{"formula": "F", "sg": "R-3m", "case": "at 1 GPa", "xc": "r²SCAN+D3(BJ)", "remark": "without LO-TO splitting", "highest optical phonon frequency at Γ [cm^-1]": 1035}
{"formula": "hexagonal Ca3SeC3", "sg": "P-6m2, #187", "case": "-0.75% uniaxial strain along [0001]", "xc": "PBEsol", "remark": "without LO-TO splitting", "highest optical phonon frequency at Γ [cm^-1]": 1730}
{"formula": "V5Ru", "sg": "Cmmm", "case": "+1.5% biaxial strain in the (100) plane", "xc": "PBEsol", "remark": "without LO-TO splitting", "highest optical phonon frequency at Γ [cm^-1]": 296}
{"formula": "rhombohedral CdHfN2", "sg": "R-3m, #166", "case": "+1.6% biaxial strain in the (0001) plane", "xc": "r2SCAN", "remark": "without LO-TO splitting", "highest optical phonon frequency at Γ [cm^-1]": 596}
{"formula": "orthorhombic GaIn2P3", "sg": "Imm2, #44", "xc": "PBEsol", "remark": "without LO-TO splitting", "highest optical phonon frequency at Γ [cm^-1]": 360}
{"formula": "monoclinic Cd2SrWO6", "sg": "C2/m, #12", "xc": "r2SCAN", "remark": "without LO-TO splitting", "highest optical phonon frequency at Γ [cm^-1]": 809}
{"formula": "NaLiCdTiO4", "sg": "I-4", "case": "+1.5% biaxial strain in the (001) plane", "xc": "PBEsol", "remark": "without LO-TO splitting", "highest optical phonon frequency at Γ [cm^-1]": 720}
{"formula": "WRuCu2", "sg": "I4/mmm", "xc": "PBEsol", "remark": "without LO-TO splitting", "highest optical phonon frequency at Γ [cm^-1]": 247}
{"formula": "GaAl3N2P2", "sg": "P3m1", "xc": "r2SCAN", "remark": "without LO-TO splitting", "highest optical phonon frequency at Γ [cm^-1]": 713}
{"formula": "trigonal ordered GeS1.5Te0.5", "sg": "P3m1, #156", "xc": "rVV10", "remark": "without LO-TO splitting", "highest optical phonon frequency at Γ [cm^-1]": 358}
{"formula": "La2Ge2Se", "sg": "R-3m", "case": "+2.25% shear strain between [0001] and [11-20]", "xc": "r2SCAN", "remark": "without LO-TO splitting", "highest optical phonon frequency at Γ [cm^-1]": 173}
{"formula": "orthorhombic NbVAu8", "sg": "Cmmm, #65", "xc": "r2SCAN", "remark": "without LO-TO splitting", "highest optical phonon frequency at Γ [cm^-1]": 227}